gaseous MgH(OEt), name: ethoxohydridomagnesium
functional: ωB97X-D3(BJ)
Mg-H distance (center to ligand): 1.689 Å
Mg-O distance: 1.768 Å
H-Mg-O angle: 179 degrees

gaseous MgH(OMe)⁺, doublet, cation of: hydrido(methoxo)magnesium
functional: ωB97X-D3(BJ)
Mg-H distance (center to ligand): 1.653 Å
Mg-O distance: 1.983 Å
H-Mg-O angle: 179 degrees

gaseous MgH(OH)⁻, doublet, anion of: hydrido(hydroxo)magnesium
functional: ωB97X-D3(BJ)
Mg-H distance (center to ligand): 1.777 Å
Mg-O distance: 1.877 Å
H-Mg-O angle: 125 degrees

gaseous MgH(tBu), name: (tert-butyl)hydridomagnesium
functional: ωB97X-D3(BJ)
Mg-H distance (center to ligand): 1.710 Å
Mg-C distance (center to ligand): 2.109 Å
C-Mg-H angle: 180 degrees